Calculated properties

When V_Sn⁰ (site 1 of 3) in ordered Sn0.375Si0.125Ge0.5 (space group P3m1, trigonal) (relative to the pure elements, supercell of 32 atoms) is calculated with LDA, the formation energy is 1.9 eV.